[GGA-PBEsol] PbPt4Y2Ge [#164], 1 + 1 superlattice: electronic DOS in a window of about ±0.4 eV centered on the Fermi energy = 0.452 states/eV per atom
[GGA-PBEsol] TiNiIn [P63/mmc]: average volume per atom = 15 Å3/atom